DFT results

Formula, Symmetry, Functional, Remark, Energy relative to the octahedral (1T) structure [meV/atom]
silicon ditelluride (SiTe₂), P6₃/mmc, HISS, doubtful: it includes the strain energy of another functional's geometry, 317.7
2H-tantalum ditelluride, P6₃/mmc, OFR2, doubtful: it includes the strain energy of another functional's geometry, -7.78